Task: estimate the DFT-r2SCAN result for a Cd interstitial (Cd_i) in V2AlC [P63/mmc] (remark: not checked against measurements; it pushes an atom of Al off its site).
Answer: heat of solution of Cd from bulk cadmium 4.82 eV